According to r²SCAN, Y4RhPt3 (Pmm2) has a resistivity times mean free path along worst axis of 29.2 ×10⁻¹⁶ Ω m². At the r²SCAN+rVV10 level, Sr3Zn2Bi4 (C2/m) shows a resistivity times mean free path along worst axis of 134 ×10⁻¹⁶ Ω m². At the r²SCAN level, Sr2Mo2N5 (Pmm2) shows a resistivity times mean free path along worst axis of 41.3 ×10⁻¹⁶ Ω m². At the r²SCAN level, Ca4AuSn3 (Pmm2) shows a resistivity times mean free path along worst axis of 83.2 ×10⁻¹⁶ Ω m². At the r²SCAN level, Ca3AgIn2 (Cmmm) shows a resistivity times mean free path along worst axis of 15.4 ×10⁻¹⁶ Ω m². According to r²SCAN, BaSrMg2Sn2 (P-3m1) has a resistivity times mean free path along worst axis of 128 ×10⁻¹⁶ Ω m². At the r²SCAN level, La3Pd2Si2N3 (I4/mmm) shows a resistivity times mean free path along worst axis of 41.5 ×10⁻¹⁶ Ω m². According to r²SCAN, Sc4AuPSe2 (P2/m) has a resistivity times mean free path along worst axis of 25.3 ×10⁻¹⁶ Ω m². According to r²SCAN+rVV10, Ti5S8 (Pm) has a resistivity times mean free path along worst axis of 616 ×10⁻¹⁶ Ω m². According to r²SCAN, MgHfPt2 (Cmcm) has a resistivity times mean free path along worst axis of 10.9 ×10⁻¹⁶ Ω m². According to r²SCAN, Co4PdS8 (C2/m) has a resistivity times mean free path along worst axis of 126 ×10⁻¹⁶ Ω m². According to r²SCAN, PdPt2Ga2 (C2/m) has a resistivity times mean free path along worst axis of 19.2 ×10⁻¹⁶ Ω m².